{"formula": "CaPb2Bi2", "sg": "P-3m1", "xc": "PET-OMAD-S (machine-learned potential)", "formation energy from the elements [eV atom⁻¹]": -0.24}
{"formula": "NbFeGe", "sg": "Ima2", "xc": "PBE", "formation energy from the elements [eV atom⁻¹]": -0.35}
{"formula": "In4Ga2N3As3", "sg": "Cm", "xc": "PBE", "formation energy from the elements [eV atom⁻¹]": 0.02}
{"formula": "Ge2BiSb3S8", "sg": "R3m", "xc": "LDA", "formation energy from the elements [eV atom⁻¹]": -0.46}
{"formula": "TaWS4", "sg": "P-6m2", "xc": "LDA", "remark": "doubtful: it includes the strain energy of another functional's geometry", "formation energy from the elements [eV atom⁻¹]": -1.10}
{"formula": "Mo2V2S7Te", "sg": "P3m1", "xc": "PBE+D3(BJ)", "formation energy from the elements [eV atom⁻¹]": -0.88}
{"formula": "Cd2Mg3S4Te", "sg": "R3m", "xc": "PBE", "formation energy from the elements [eV atom⁻¹]": -1.00}
{"formula": "BiAlO3", "sg": "R3m", "xc": "PBE", "remark": "doubtful: it includes the strain energy of another functional's geometry", "formation energy from the elements [eV atom⁻¹]": -2.08}
{"formula": "CuScO2", "sg": "P4/mmm", "xc": "r2SCAN", "remark": "doubtful: it includes the strain energy of another functional's geometry", "formation energy from the elements [eV atom⁻¹]": -2.02}
{"formula": "W3MoO8", "sg": "P-6m2", "xc": "PBEsol", "remark": "doubtful: it includes the strain energy of another functional's geometry", "formation energy from the elements [eV atom⁻¹]": -2.03}
{"formula": "Zr3Mn3Bi2", "sg": "R32", "case": "moments aligned ferromagnetically", "xc": "PBE", "formation energy from the elements [eV atom⁻¹]": 0.09}
{"formula": "W2S3Se", "case": "free-standing 2D crystal", "xc": "LDA+SOC", "remark": "doubtful: it includes the strain energy of another functional's geometry", "formation energy from the elements [eV atom⁻¹]": -0.84}
{"formula": "MnP-type FeAs", "sg": "Pnma", "xc": "r2SCAN", "remark": "doubtful: it includes the strain energy of another functional's geometry", "formation energy from the elements [eV atom⁻¹]": -0.10, "lab value": "formation enthalpy -43.51 kJ/mol (westerveldite, 298.15 K)"}
{"formula": "Sc5InN6", "sg": "P-3m1", "xc": "PET-OMAD-S (machine-learned potential)", "formation energy from the elements [eV atom⁻¹]": -1.71}
{"formula": "Mo2SSe3", "sg": "P3m1", "xc": "PBE", "remark": "doubtful: it includes the strain energy of another functional's geometry", "formation energy from the elements [eV atom⁻¹]": -0.68}
{"formula": "Hg3SeTe2", "sg": "Imm2", "xc": "PBEsol", "formation energy from the elements [eV atom⁻¹]": -0.16}
{"formula": "In6AlP4As3", "sg": "R3m", "xc": "PBEsol", "formation energy from the elements [eV atom⁻¹]": -0.23}
{"formula": "CuIn2", "sg": "P-3m1", "xc": "r2SCAN", "formation energy from the elements [eV atom⁻¹]": 0.09}
{"formula": "PbGe3Si2N8", "sg": "Pm", "xc": "PBEsol", "remark": "doubtful: it includes the strain energy of another functional's geometry", "formation energy from the elements [eV atom⁻¹]": -0.20}
{"formula": "Al3PAsSb", "sg": "P3m1", "xc": "PBEsol", "formation energy from the elements [eV atom⁻¹]": -0.33}
{"formula": "anti-K2NiF4-type Ba4Sb2O", "xc": "SCAN", "formation energy from the elements [eV atom⁻¹]": -1.74}
{"formula": "K5PS4Cl2", "sg": "Amm2", "xc": "PBE", "formation energy from the elements [eV atom⁻¹]": -1.29}
{"formula": "H3Cu2O3Br", "sg": "R-3m", "xc": "PBEsol", "formation energy from the elements [eV atom⁻¹]": -0.79, "lab value": "CuBr2(Cu(OH)2)3 (phase not stated): formation enthalpy -378.1 kcal/mol (single crystal, 298 K)"}
{"formula": "Cd2SeTe", "sg": "P4/nmm", "case": "initial space group: Pmn21", "xc": "TPSS", "remark": "doubtful: it includes the strain energy of another functional's geometry", "formation energy from the elements [eV atom⁻¹]": -0.37}